First-principles data

formula  system  method  remark  rotationally averaged electronic polarisability in the static limit [Å3]
gaseous Co(vtms)(CO)2(NO)  name: dicarbonyl(nitrosyl)(vinyltrimethylsilane)cobalt  ωB97M-V without VV10//ωB97X-D3(BJ)  not checked against measurements; spin-contaminated  23.9
gaseous WHEt5  name: pentaethylhydridotungsten  ωB97M-V without VV10//ωB97X-D3(BJ)  not checked against measurements  26.6
gaseous MnCp(CO)(NH3)  name: ammine(carbonyl)(cyclopentadienyl)manganese  ωB97M-V without VV10//ωB97X-D3(BJ)  not checked against measurements; a ground state's spin is unsure  16.4
gaseous Ru(CO)2(tBu-dad)  name: dicarbonyl(1,4-di-tert-butyl-1,4-diazabutadiene)ruthenium  ωB97M-V without VV10//ωB97X-D3(BJ)  not checked against measurements; a ground state's spin is unsure  31.4
gaseous Mg(EtCp)F  name: (ethylcyclopentadienyl)fluoromagnesium  ωB97M-V without VV10//ωB97X-D3(BJ)  not checked against measurements  14.2
gaseous YH(NMe2)2  name: bis(dimethylamido)hydridoyttrium  ωB97M-V without VV10//ωB97X-D3(BJ)  not checked against measurements  17.7